[PBEsol] LuRhIn (Pnma), r2SCAN structure, axes b < a < c: areal ballistic conductance for transport normal to the (111) plane = 0.503 ×10¹⁵ S/m²
[a collision-limit estimate on ωB97M-V//PBE0-D3(BJ)] gas-phase reaction Si(NMe2)3(OMe) → Si(NMe2)3 + OMe (remark: not checked against measurements): maximum possible log10 k∞ at 200 °C, k∞ in s⁻¹ = -36.4, maximum possible log10 k∞ at 300 °C, k∞ in s⁻¹ = -26.6, maximum possible log10 k∞ at 400 °C, k∞ in s⁻¹ = -19.7
[ωB97M(2)//PBE0-D3(BJ)] the gas-phase reaction La(dmp)3 → La(dmp)2 + dmp, dmp: 3-dimethylaminopropyl (remark: not checked against measurements; the functionals disagree widely): bond dissociation energy at 298 K (as an enthalpy) = 323.9 kJ/mol
[transition-state theory on optB88-vdW//r2SCAN+rVV10] a-MoO₃ with 4.1 OH/nm² (Mo native oxide model), reaction MoCl5 → MoCl4* + Cl* at a full inhibitor layer of 3-hexyne (bound by hexyne + H* → C6H11*; 2.7 per nm²), 1.46 nm² supercell, gas pressure 10 Pa (remark: not checked against measurements; a product has no bond to the surface, and might desorb; a surface atom is drawn up, over an unknown barrier; an unconfirmed saddle; may be too low, as electrons probably enter the slab's coarsely sampled conduction band; one patch of a glass that a learned potential made; the product can fall back, so it assumes a further step that takes 1 s; with estimated vibrations): base-10 logarithm of the per-site net rate in s⁻¹ at 250 °C, assuming no competing reactions = 2.6, base-10 logarithm of the per-site net rate in s⁻¹ at 400 °C, assuming no competing reactions = -1.2, base-10 logarithm of the per-site net rate in s⁻¹ at 550 °C, assuming no competing reactions = -3.6